## alpha-quartz SiO2 in P3221, vacancy of O next to a vacancy of O, charge +1, spin 1/2, about C1 symmetry
DD-PBE0 on HSE06 geometries results
remark: this charge is never the stable one
total oxygen spin population: 0.21 electrons
total silicon spin population: 0.79 electrons

## rutile O2Sn, Sn vacancy, -2 charge state, spin-1, near-Ci geometry
DD-PBE0 on HSE06 geometries results
remark: this charge is never the stable one
total oxygen spin population: 2.03 electrons
total tin spin population: -0.03 electrons